Computed values

- NpIrSn (P-62m), (10-10) surface, 19.0 Å film: optPBE-vdW magnetization M 1.13 μB per atom
- VSnS2Se2 (P2/m, no. 10), freestanding sheet, 1 layer: vdW-DF-C09 magnetization M 0.15 μB per atom
- Rh5NiAl4(110) slab (P4/mmm, no. 123), 4.2 Å film: r2SCAN magnetization M 0.21 μB per atom
- Pt6Ni5Al (C2/m, no. 12): PBEsol magnetization M 0.35 μB per atom
- HfFePtAl(110) slab (F-43m, no. 216), 8.7 Å film: r2SCAN magnetization M 0.41 μB per atom
- Ti6CoCu5 (C2/m): LDA magnetization M 0.00 μB per atom
- Heusler Co2FeSi: PBEsol magnetization M 1.29 μB per atom; vs experiment: saturation moment per atom = 1.5 μB (L2_1 Heusler)
- Ce2Ni2Sn(010) slab (Immm, no. 71), 11.5 Å film: PBEsol+SOC magnetization M 0.20 μB per atom
- Pt6Ni5Zn(001) slab (Immm, no. 71), 17.2 Å film: r2SCAN magnetization M 0.55 μB per atom
- TiMnGaC(10-10) slab (P6_3mc, no. 186), 7.7 Å film: PBEsol magnetization M 0.32 μB per atom
- SrLaVO4 (Cmcm, no. 63): WC magnetization M 0.28 μB per atom
- Fe5Ni, (010) thin film, about 15 Å thick ({110} on the underlying cubic axes), with Ru for the outermost Fe: PBEsol (remark: doubtful) magnetization M 0.35 μB per atom
- Na2Li2IrO4(001) slab (C2/m, no. 12), 6.0 Å film: LDA magnetization M 0.05 μB per atom
- CrFeSb4(110) slab (P2/m, no. 10), 11.1 Å film: HSE06 magnetization M 1.00 μB per atom
- MgNbCo2, (110) film, about 11 Å thick: PBEsol magnetization M 0.00 μB per atom
- Fe4B3 (C2/c, no. 15): r2SCAN magnetization M 1.14 μB per atom